Calculated properties

Crystal	System	Method	Remark	Result
amorphous In-Zn mixed oxide with a molar In-to-Zn ratio of 1:3	In atom (neighbours O at 2.10, 2.16, 2.20, 2.21, 2.35 and 2.52 Å; nearest metal Zn at 3.12 Å; 4.36 Å from the defect) at an O vacancy (charge +1; the missing O was bonded to 1 In and 3 Zn; nearest metals Zn at 1.9 Å, Zn at 2.0 Å, Zn at 2.4 Å, In at 2.6 Å and Zn at 3.1 Å)	HSE06 on r2SCAN geometries	not checked against measurements; a learned potential made the glass; it may ionize in a larger cell; this method's Ga and In couplings were 30 to 70% too small in two measured radicals; the isotropic part lacks core polarization; this form is never the stable one in HSE06	isotropic ¹¹⁵In hyperfine coupling 100 MHz; principal ¹¹⁵In hyperfine value (smallest in size) 100 MHz; principal ¹¹⁵In hyperfine value (middle in size) 100 MHz; principal ¹¹⁵In hyperfine value (largest in size) 102 MHz
amorphous In-Ga-Zn oxide (In:Ga:Zn = 10:1:1)	In atom (neighbours O at 2.04, 2.07, 2.11 and 2.14 Å; nearest metal Ga at 3.26 Å; 2.46 Å from the defect) at an O vacancy (charge +1; the missing O was bonded to 3 In and 1 Ga; nearest metals Ga at 1.9 Å, In at 2.3 Å, In at 2.5 Å, In at 2.8 Å and In at 3.5 Å)	HSE06 on r2SCAN geometries	not checked against measurements; a learned potential made the glass; this method's Ga and In couplings were 30 to 70% too small in two measured radicals; the isotropic part lacks core polarization; this form is never the stable one in HSE06	isotropic ¹¹⁵In hyperfine coupling 154 MHz; principal ¹¹⁵In hyperfine value (smallest in size) 142 MHz; principal ¹¹⁵In hyperfine value (middle in size) 144 MHz; principal ¹¹⁵In hyperfine value (largest in size) 176 MHz
amorphous In-Ga mixed oxide with a molar In-to-Ga ratio of 1:2	In atom (neighbours O at 2.06, 2.10, 2.18, 2.23, 2.32 and 2.33 Å; nearest metal Ga at 2.98 Å; 5.95 Å from the defect) at an O vacancy (charge +1; the missing O was bonded to 4 Ga; nearest metals Ga at 1.9 Å, Ga at 2.3 Å, Ga at 2.3 Å, Ga at 2.4 Å and Ga at 3.2 Å)	LAK on r2SCAN geometries	not checked against measurements; a learned potential made the glass; the isotropic part lacks core polarization; this form is never the stable one in HSE06	isotropic ¹¹⁵In hyperfine coupling 16.6 MHz; principal ¹¹⁵In hyperfine value (smallest in size) 13.8 MHz; principal ¹¹⁵In hyperfine value (middle in size) 14.5 MHz; principal ¹¹⁵In hyperfine value (largest in size) 21.7 MHz
a-InGaZnO (In:Ga:Zn = 2:1:1)	In atom (neighbours O at 2.08, 2.11, 2.20, 2.20 and 2.32 Å; nearest metal Zn at 3.14 Å; 2.27 Å from the defect) at an O vacancy (charge +1; the missing O was bonded to 2 In and 2 Zn; nearest metals Zn at 2.2 Å, In at 2.2 Å, In at 2.3 Å, Zn at 2.5 Å and Zn at 3.5 Å)	r2SCAN	not checked against measurements; a learned potential made the glass; it may ionize in a larger cell; this method's Ga and In couplings were 30 to 70% too small in two measured radicals; the isotropic part lacks core polarization; this form is never the stable one in HSE06	isotropic ¹¹⁵In hyperfine coupling 883 MHz; principal ¹¹⁵In hyperfine value (smallest in size) 856 MHz; principal ¹¹⁵In hyperfine value (middle in size) 859 MHz; principal ¹¹⁵In hyperfine value (largest in size) 934 MHz
a-InGaZnO$_{4}$ (low density, 5.24 g/cc)	In atom (neighbours O at 2.13, 2.18, 2.18, 2.23, 2.25 and 2.31 Å; nearest metal Zn at 3.17 Å; 3.55 Å from the defect) at interstitial H (charge 0; as H on metal; nearest metals Zn at 1.8 Å, In at 2.4 Å, Zn at 2.6 Å, In at 2.7 Å and Zn at 2.8 Å)	LAK on r2SCAN geometries	a learned potential made the glass; the structure isn't a minimum in HSE06; the isotropic part lacks core polarization; this form is never the stable one in HSE06	isotropic ¹¹⁵In hyperfine coupling -42.1 MHz; principal ¹¹⁵In hyperfine value (smallest in size) -41.0 MHz; principal ¹¹⁵In hyperfine value (middle in size) -41.7 MHz; principal ¹¹⁵In hyperfine value (largest in size) -43.4 MHz
amorphous In-Ga-Zn oxide (In:Ga:Zn = 5:1:6)	In atom (neighbours O at 2.10, 2.11, 2.18, 2.19 and 2.26 Å; nearest metal Ga at 3.17 Å; 5.65 Å from the defect) at an O vacancy (charge +1; the missing O was bonded to 1 In and 3 Zn; nearest metals In at 2.0 Å, Zn at 2.4 Å, Zn at 2.5 Å, Zn at 2.7 Å and Zn at 3.7 Å)	LAK on r2SCAN geometries	not checked against measurements; a learned potential made the glass; the isotropic part lacks core polarization; this form is never the stable one in HSE06	isotropic ¹¹⁵In hyperfine coupling 93.0 MHz; principal ¹¹⁵In hyperfine value (smallest in size) 89.0 MHz; principal ¹¹⁵In hyperfine value (middle in size) 90.0 MHz; principal ¹¹⁵In hyperfine value (largest in size) 99.0 MHz
amorphous In-Zn mixed oxide with a molar In-to-Zn ratio of 5:1	In atom (neighbours O at 2.09, 2.11, 2.13, 2.13 and 2.16 Å; nearest metal In at 3.28 Å; 4.83 Å from the defect) at an O vacancy (charge +1; the missing O was bonded to 1 In and 2 Zn; nearest metals In at 1.7 Å, Zn at 2.1 Å, Zn at 2.7 Å, In at 3.6 Å and In at 3.6 Å)	LAK on r2SCAN geometries	not checked against measurements; a learned potential made the glass; the isotropic part lacks core polarization; this form is never the stable one in HSE06	isotropic ¹¹⁵In hyperfine coupling 93.0 MHz; principal ¹¹⁵In hyperfine value (smallest in size) 88.0 MHz; principal ¹¹⁵In hyperfine value (middle in size) 88.0 MHz; principal ¹¹⁵In hyperfine value (largest in size) 102 MHz
a-InGaZnO (In:Ga:Zn = 2:3:1)	metal with the most spin at an O vacancy holding one H (charge 0; with one electron trapped on metals)	LAK on r2SCAN geometries	not checked against measurements; a learned potential made the glass; the isotropic part lacks core polarization; such forms are almost never the stable ones; some sites may ionize in a larger cell	isotropic ¹¹⁵In hyperfine coupling (mean over 4 sites where that is In) 3456 MHz; isotropic ¹¹⁵In hyperfine coupling (lowest of 4 sites where that is In) 1644 MHz; isotropic ¹¹⁵In hyperfine coupling (highest of 4 sites where that is In) 5862 MHz; scatter (1σ) of the isotropic ¹¹⁵In hyperfine coupling (over 4 sites where that is In) 2033 MHz; isotropic ⁶⁹Ga hyperfine coupling (mean over 4 sites where that is Ga) 2177 MHz; isotropic ⁶⁹Ga hyperfine coupling (lowest of 4 sites where that is Ga) 1499 MHz
amorphous In-Zn oxide (In:Zn = 2:1)	In atom (neighbours O at 2.08, 2.09, 2.14, 2.18 and 2.19 Å; nearest metal Zn at 3.07 Å; 4.25 Å from the defect) at interstitial H (charge 0; as H on metal; nearest metals Zn at 1.7 Å, In at 2.3 Å, Zn at 2.4 Å, Zn at 2.6 Å and In at 3.2 Å)	r2SCAN	a learned potential made the glass; the structure isn't a minimum in HSE06; this method's Ga and In couplings were 30 to 70% too small in two measured radicals; the isotropic part lacks core polarization; this form is never the stable one in HSE06	isotropic ¹¹⁵In hyperfine coupling -61.4 MHz; principal ¹¹⁵In hyperfine value (smallest in size) -59.7 MHz; principal ¹¹⁵In hyperfine value (middle in size) -61.6 MHz; principal ¹¹⁵In hyperfine value (largest in size) -62.8 MHz
a-InGaZnO (In:Ga:Zn = 3:1:2)	In atom (neighbours O at 2.05, 2.13, 2.17 and 2.18 Å; H at 1.84 Å; nearest metal Zn at 3.05 Å; 1.84 Å from the defect) at an O vacancy holding one H (charge 0; as H on metal; the missing O was bonded to 3 In; nearest metals In at 2.0 Å, In at 2.2 Å, In at 2.4 Å, Zn at 3.4 Å and Zn at 3.5 Å)	r2SCAN	not checked against measurements; a learned potential made the glass; it may ionize in a larger cell; this method's Ga and In couplings were 30 to 70% too small in two measured radicals; the isotropic part lacks core polarization; this form is never the stable one in HSE06	isotropic ¹¹⁵In hyperfine coupling 786 MHz; principal ¹¹⁵In hyperfine value (smallest in size) 756 MHz; principal ¹¹⁵In hyperfine value (middle in size) 757 MHz; principal ¹¹⁵In hyperfine value (largest in size) 844 MHz
a-InGaZnO (In:Ga:Zn = 1:1:2)	In atom (neighbours O at 2.06, 2.10, 2.12, 2.27, 2.32 and 2.58 Å; nearest metal Zn at 2.97 Å; 3.65 Å from the defect) at interstitial H (charge 0; as H on metal; nearest metals Zn at 1.8 Å, Zn at 1.8 Å, Ga at 2.5 Å, Zn at 2.9 Å and Zn at 3.0 Å)	r2SCAN	a learned potential made the glass; the structure isn't a minimum in HSE06; this method's Ga and In couplings were 30 to 70% too small in two measured radicals; the isotropic part lacks core polarization; this form is never the stable one in HSE06	isotropic ¹¹⁵In hyperfine coupling -14.4 MHz; principal ¹¹⁵In hyperfine value (smallest in size) -14.0 MHz; principal ¹¹⁵In hyperfine value (middle in size) -14.4 MHz; principal ¹¹⁵In hyperfine value (largest in size) -14.8 MHz
a-InGaZnO (In:Ga:Zn = 2:1:2)	In atom (neighbours O at 2.06, 2.09, 2.09, 2.11 and 2.17 Å; nearest metal Ga at 2.99 Å; 3.77 Å from the defect) at interstitial H (charge 0; as H on metal; nearest metals Zn at 1.7 Å, Zn at 1.8 Å, In at 2.9 Å, In at 3.3 Å and In at 3.5 Å)	r2SCAN	a learned potential made the glass; the structure isn't a minimum in HSE06; this method's Ga and In couplings were 30 to 70% too small in two measured radicals; the isotropic part lacks core polarization; this form is never the stable one in HSE06	isotropic ¹¹⁵In hyperfine coupling -76.2 MHz; principal ¹¹⁵In hyperfine value (smallest in size) -72.3 MHz; principal ¹¹⁵In hyperfine value (middle in size) -76.7 MHz; principal ¹¹⁵In hyperfine value (largest in size) -79.7 MHz